Computed values

Q: What does DFT-PBEsol give for trigonal Ge$_2$CuS$_3$ (P-3m1, trigonal)?
A: The calculated electronic band gap is 0.00 eV.

Task: estimate the DFT (LDA) result for cubic Ni$_8$N (Fm-3m, cubic) (+0.5% strain applied along the [001] axis).
Answer: calculated electronic band gap 0.00 eV

Task: estimate the WC+SOC result for tetragonal LaSc$_4$Ga$_5$ (P4/mmm, tetragonal).
Answer: calculated electronic band gap 0.00 eV

Q: What does DD-RSH-CAM give for C10H6Cl2N2S2 (P-1) (at 3 GPa)?
A: The calculated electronic band gap is 4.17 eV.

Q: What does DFT (LDA) give for C7H13ClN2O5 (P21/c)?
A: The calculated electronic band gap is 4.12 eV.

Q: What does rSCAN give for PtS (P42/mmc)?
A: The calculated electronic band gap is 0.73 eV.
As measured, it has a band gap of 0.64 eV (thermal gap).

Task: estimate the SOGGA result for tetragonal ordered Zr$_{0.5}$Ti$_{0.5}$Ir$_2$Cu (P4/mmm, tetragonal) (pressure: 4 GPa).
Answer: calculated electronic band gap 0.00 eV

Task: estimate the HSE06+D3(BJ) result for 1T-NbTe$_2$ (-0.8% strain applied along the [11-20] axis).
Answer: calculated electronic band gap 0.00 eV
In experiments on unstrained NbTe2 (phase not stated), the band gap is 0 eV (metallic, no gap).

Q: What does rMS-RPBEl give for orthorhombic Ca$_2$Ni$_2$Cu (Immm, orthorhombic)?
A: The calculated electronic band gap is 0.00 eV.

Q: What does DFT-r2SCAN give for hexagonal YRh$_2$Zn$_3$ (P6/mmm, hexagonal)?
A: The calculated electronic band gap is 0.00 eV.

Task: estimate the B3PW91 result for orthorhombic Al$_3$Si$_5$N$_9$O (Pbcm, orthorhombic).
Answer: calculated electronic band gap 2.97 eV

Q: What does DFT-HSE06 give for HfTiCo2B6 (C2/m) (at 2.5 GPa)?
A: The calculated electronic band gap is 0.00 eV.

Q: What does DFT-r2SCAN give for monoclinic ordered Ga$_{0.4}$Sc$_{0.6}$N (C2/m, monoclinic)?
A: The calculated electronic band gap is 1.51 eV.

Q: What does HSE06+D3(BJ) give for monoclinic HgN$_6$ (P2$_1$/c, monoclinic)?
A: The calculated electronic band gap is 3.43 eV.

Task: estimate the DFT-HSE06 result for cubic Ba$_2$MgRhO$_6$ (Fm-3m, cubic) (remark: not the ground state; doubtful).
Answer: calculated electronic band gap 0.59 eV

Task: estimate the B3PW91 result for hexachlorobenzene (C$_6$Cl$_6$).
Answer: calculated electronic band gap 5.03 eV

Q: What does DFT (LDA) give for Pt4Au3Sn (I4/mmm)?
A: The calculated electronic band gap is 0.00 eV.

Task: estimate the HSEsol+SOC result for tetragonal CaLaSe$_2$ (P4/mmm, tetragonal) (biaxially strained by +1.5% in the (001) plane, cell otherwise fixed).
Answer: calculated electronic band gap 0.00 eV

Q: What does DFT-HSE06 give for W5CoRu5Pt (Imm2) (on the lattice of Nb5CoRu5Pt)?
A: The calculated electronic band gap is 0.00 eV.

Task: estimate the PBEsol+D3 result for orthorhombic ordered Ba$_{0.25}$Sr$_{0.5}$Ca$_{0.25}$S (Cmmm, orthorhombic).
Answer: calculated electronic band gap 2.07 eV

Task: estimate the DFT-HSE06 result for tetragonal CaZrNb$_2$O$_8$ (I-4m2, tetragonal) (shear strain of +3% between the [110] and [001] directions).
Answer: calculated electronic band gap 4.84 eV

Task: estimate the PBE0@PBE result for trigonal Cd$_3$SSe$_2$ (P3m1, trigonal) (+3.6% uniaxial deformation along [0001], cell otherwise fixed).
Answer: calculated electronic band gap 1.99 eV

Q: What does PBE0 give for monoclinic CuBiO$_2$ (P2$_1$/m, monoclinic) ((001) plane strained biaxially by -2.25%) (remark: doubtful: the step to a band edge, which was taken from another method's bands, may not hold here)?
A: The calculated electronic band gap is 2.43 eV.

Task: estimate the HSE12 result for tetragonal Ti$_4$CoZn$_3$ (P4/mmm, tetragonal).
Answer: calculated electronic band gap 0.00 eV